| compound | symmetry | theory | height above the crystal of the lowest other structure that a search finds, as a learned potential, and not DFT, relaxes both [meV per atom] |
|---|---|---|---|
| DyCoSi3 | I4mm | a learned potential | 33 |
| gallium zirconium selenide GaZrSe | P4/nmm | a learned potential | 15 |